At the rVV10 level, As2SeOBr2 (space group Pm) shows an electron effective mass m* of 0.42 m₀.
At the DFT-r2SCAN level, NaLi3PtO4 (space group P1) (Cm order with 54% unlike pairs) shows a theoretical density of 5.210 g/cc and an average nearest-neighbor distance ⟨d_NN⟩ of 1.941 Å.
According to HSE06+BSE, C9H5N (space group P-1) (+1.5% biaxial strain in the (001) plane) has a binding energy of the lowest Q = 0 exciton of 1.823 eV and a first bright exciton energy E_X of 2.486 eV.
At the MACE-MPA-0 (machine-learned potential) level, Mo4Pd3Pt (space group Fmm2, no. 42) shows a V/N of 15.2 Å^3/atom.
According to DFT-r2SCAN, TaCr2AlC2 (space group P6_3/mmc, no. 194) has an enthalpy of formation of -0.36 eV/atom.
At the DFT-HSE06 level, Ni2PdCuIn2 (space group P-6m2, no. 187) shows an enthalpy of formation of -0.13 eV/atom.
According to DFT-PBEsol, 15R-ZnS (space group R3m) (+1.5% uniaxial strain along [0001], other dimensions held) has an electron effective mass m* of 0.17 m₀. Measurements on unstrained ZnS (phase not stated) find an electron mass of 0.28 m_e (at Γ).
At the PET-OMat-S (machine-learned potential) level, CsPCl6 (space group F-43m, no. 216) shows a lowest Γ-point phonon frequency excluding acoustic modes (imaginary reported as negative) of 36.86 1/cm.